GGA-PBEsol run on InAl2Sb3 [P3m1], neutral Al-on-Sb antisite (site 2 of 6), 36-atom cell, from the pure elements finished: ΔEf = 1.7 eV
GGA-PBE run on (110)-oriented zinc blende aluminum monophosphide surface [F-43m], 9.7 Å film (remark: doubtful: it includes the strain energy of another functional's geometry) finished: surface energy = 0.9 J m⁻²
GGA-PBEsol run on monoclinic ordered Hf0.5Zr0.5O2 [P2_1/m] finished: calculated energy gap = 4.2 eV
PBE+rVV10L run on (110)-oriented zinc blende gallium(III) antimonide surface, 13.2 Å film (remark: doubtful: it includes the strain energy of another functional's geometry) finished: surface energy = 0.6 J m⁻²
GGA-PBE run on (100)-oriented monoclinic Sc4YN5 surface [C2/m], 18.8 Å film finished: surface energy = 2.8 J m⁻²
GGA-PBE run on monoclinic ordered Sn0.5Ge0.5O2 [P2_1/c] finished: shortest nearest-neighbor distance = 1.888 Å
RPBE run on anatase-type ZrO2 [I41/amd], (110) surface, 7.1 Å film finished: ionization potential (IP) = 5.7 eV
BLYP run on orthorhombic BaSi (barium monosilicide) [Cmcm] finished: calculated energy gap = 0.0 eV